Computed values

* bare a-Al₂O₃, surface Al atom (bonded to 3 O, and to S of the adsorbate; 0.2 Å below the adsorbate-free surface's top heavy atom) beside intact adsorbed EtSH, coverage = 0.90/nm2: PBEsol ΔSCF on r2SCAN+rVV10 geometries (remark: its lab check passed, but had no case like this; one small patch, and a learned potential made the glass; at best metastable, as a reacted form is lower) core-level Al 2p3/2 binding-energy shift (relative to the substrate's own line) -0.61 eV